Computed values

Y4Hf2ZrO12 (space group P1); DFT-r2SCAN; avg. distance from Hf to its 6 NNs: 2.094 Å